With PBEsol, we obtain for the (100) facet of Al1 Ga1 In1 Sb3 (space group Imm2) (4.4-Å-thick slab) an E_vac − E_VBM of 4.8 eV.
With LDA, we obtain for a two-dimensional crystal of Pt1 S4 Sn1 (space group C2/m) (number of layers: 4) an E_vac − E_VBM of 6.1 eV.